Simulation summary

[r2SCAN+U shifted to the HSE06 gap] TlAg2NiF8 [P2/m]: refractive index at 589 nm for light polarized along b = 1.35, refractive index at 589 nm for light polarized at 39° to a = 1.80, refractive index (589 nm, 42° from c) = 2.27
[r2SCAN+U shifted to the HSE06 gap] triclinic Mo13O33 [#1]: refractive index (589 nm, 29° from c) = 2.20, principal refractive index at 589 nm (28° from b) = 2.36, refractive index at 589 nm for light polarized at 12° to a = 2.38
[r2SCAN+rVV10 shifted to the HSE06 gap] trigonal CaCl6LiPu [#163]: refractive index at 589 nm (E ⊥ c) = 1.72, c-axis refractive index at 589 nm = 1.70
[r2SCAN shifted to the HSE06 gap] orthorhombic GaO5RhSr2 [#36]: refractive index na at 589 nm = 2.33, refractive index at 589 nm for light polarized along b = 2.21, c-axis refractive index at 589 nm = 2.08
[r2SCAN+U shifted to the HSE06 gap] triclinic Co2Mn3NiO24P6 [#1]: principal refractive index at 589 nm (57° from b) = 2.21, refractive index at 589 nm for light polarized at 57° to a = 2.22, principal refractive index at 589 nm (35° from b) = 2.32
[r2SCAN+U shifted to the HSE06 gap] monoclinic Dy2O5V [#14]: refractive index (589 nm, 29° from c) = 1.93, refractive index at 589 nm for light polarized at 34° to a = 2.03, refractive index at 589 nm for light polarized along b = 2.07
[r2SCAN shifted to the HSE06 gap] tetragonal BiGaHf2Pt2 [#122]: refractive index at 589 nm (E ⊥ c) = 5.24, c-axis refractive index at 589 nm = 5.30
[r2SCAN shifted to the HSE06 gap] monoclinic ClO3SmTi [#12]: refractive index (589 nm, 42° from c) = 2.04, refractive index at 589 nm for light polarized along b = 2.05, refractive index at 589 nm for light polarized at 26° to a = 2.09
[r2SCAN shifted to the HSE06 gap] monoclinic NpO6RbV [#5]: refractive index (589 nm, 27° from c) = 1.69, refractive index at 589 nm for light polarized at 34° to a = 1.86, refractive index at 589 nm for light polarized along b = 1.87
[r2SCAN+rVV10 shifted to the HSE06 gap] triclinic C15H16N2O4 [#2]: principal refractive index at 589 nm (40° from b) = 1.54, refractive index (589 nm, 34° from c) = 1.91, principal refractive index at 589 nm (53° from b) = 1.92
[r2SCAN shifted to the HSE06 gap] hexagonal FLaPo [#194]: refractive index at 589 nm (E ⊥ c) = 3.03, c-axis refractive index at 589 nm = 3.46
[r2SCAN shifted to the HSE06 gap] La2(SO4)3 [C2/c]: refractive index at 589 nm normal to the ab plane = 1.61, refractive index at 589 nm for light polarized along b = 1.62, refractive index na at 589 nm = 1.63
[r2SCAN shifted to the HSE06 gap] Li8IrO6 [R-3]: refractive index at 589 nm (E ⊥ c) = 1.93, c-axis refractive index at 589 nm = 1.59
[r2SCAN shifted to the HSE06 gap] tetragonal BiCrGaO6 [#102]: refractive index at 589 nm (E ⊥ c) = 2.59, c-axis refractive index at 589 nm = 2.70
[r2SCAN+rVV10 shifted to the HSE06 gap] triclinic C15H19NO3S [#2]: refractive index (589 nm, 41° from c) = 1.62, refractive index at 589 nm for light polarized at 43° to a = 1.80, principal refractive index at 589 nm (47° from b) = 1.83
[r2SCAN shifted to the HSE06 gap] CaPdNpO6 [P-31c]: refractive index at 589 nm (E ⊥ c) = 2.48, c-axis refractive index at 589 nm = 2.16
[r2SCAN shifted to the HSE06 gap] Mg10TiSnO8(BO3)4 [C2/m]: refractive index (589 nm, 24° from c) = 1.73, refractive index at 589 nm for light polarized along b = 1.76, refractive index at 589 nm for light polarized at 13° to a = 1.78
[r2SCAN shifted to the HSE06 gap] orthorhombic Al4O7Pb [#31]: refractive index na at 589 nm = 1.76, refractive index at 589 nm for light polarized along b = 1.76, c-axis refractive index at 589 nm = 1.74
[r2SCAN+U shifted to the HSE06 gap] Na2NiVF7 [Imma]: refractive index na at 589 nm = 1.47, refractive index at 589 nm for light polarized along b = 1.47, c-axis refractive index at 589 nm = 1.46
[r2SCAN+rVV10 shifted to the HSE06 gap] orthorhombic Br3ClCs2Sr [#71]: refractive index na at 589 nm = 1.65, refractive index at 589 nm for light polarized along b = 1.66, c-axis refractive index at 589 nm = 1.67
[r2SCAN shifted to the HSE06 gap + SOC] monoclinic BiCa2Cl8K [#10]: refractive index (589 nm, 24° from c) = 1.87, refractive index at 589 nm for light polarized along b = 1.89, refractive index at 589 nm for light polarized at 24° to a = 1.89
[r2SCAN+rVV10 shifted to the HSE06 gap] orthorhombic Te2Br (ditellurium bromide) [#62]: refractive index na at 589 nm = 4.41, refractive index at 589 nm for light polarized along b = 4.82, c-axis refractive index at 589 nm = 4.94
[r2SCAN shifted to the HSE06 gap] monoclinic Ba2BiO6Pu [#12]: principal refractive index at 589 nm (22° from b) = 2.49, refractive index at 589 nm for light polarized at 26° to a = 2.52, refractive index (589 nm, 18° from c) = 2.53
[r2SCAN shifted to the HSE06 gap] monoclinic O9PbUV2 [#14]: 589 nm index of refraction with vibration direction nearly normal to (001) = 2.12, refractive index at 589 nm for light polarized along b = 2.13, refractive index at 589 nm for light polarized at 9° to a = 2.19
[r2SCAN+U shifted to the HSE06 gap] tetragonal AlO6Sr2W [#139]: refractive index at 589 nm (E ⊥ c) = 2.20, c-axis refractive index at 589 nm = 2.23
[r2SCAN+U shifted to the HSE06 gap] tetragonal CrO6Sr2W [#139]: refractive index at 589 nm (E ⊥ c) = 2.44, c-axis refractive index at 589 nm = 2.51
[r2SCAN+rVV10 shifted to the HSE06 gap] LiOsCl6 [C2/m]: refractive index at 589 nm for light polarized at 57° to a = 2.63, principal refractive index at 589 nm (27° from b) = 2.82, refractive index at 589 nm for light polarized at 35° to a = 3.21
[r2SCAN shifted to the HSE06 gap] K4Ti3S14 [C2/c]: refractive index at 589 nm for light polarized along b = 2.48, refractive index (589 nm, 9° from c) = 2.49, refractive index (589 nm, nearly ⊥ bc plane) = 3.00
[r2SCAN+rVV10 shifted to the HSE06 gap] triclinic C16H12Ca3N2O16 [#2]: refractive index at 589 nm for light polarized at 25° to a = 1.53, refractive index (589 nm, 16° from c) = 1.81, principal refractive index at 589 nm (29° from b) = 1.84
[r2SCAN shifted to the HSE06 gap] orthorhombic CdGe2K2O6 [#20]: refractive index na at 589 nm = 1.69, refractive index at 589 nm for light polarized along b = 1.70, c-axis refractive index at 589 nm = 1.69
[r2SCAN shifted to the HSE06 gap] CsCeO(AsO4) [C2/c]: refractive index (589 nm, nearly ⊥ bc plane) = 1.80, refractive index at 589 nm for light polarized along b = 1.86, refractive index (589 nm, 4° from c) = 1.98
[r2SCAN+rVV10 shifted to the HSE06 gap] monoclinic H6I2N2Sr [#12]: refractive index (589 nm, 47° from c) = 1.67, refractive index at 589 nm for light polarized along b = 1.74, refractive index at 589 nm for light polarized at 38° to a = 1.77